First-principles data

When the (100) surface of In2TeSe4 in I4/m (sites: 1) is calculated with the study of adsorption in the RPA (on RPBE's orbitals and r2SCAN+rVV10's structures), the adsorption energy of CO in the random phase approximation is -0.16 eV.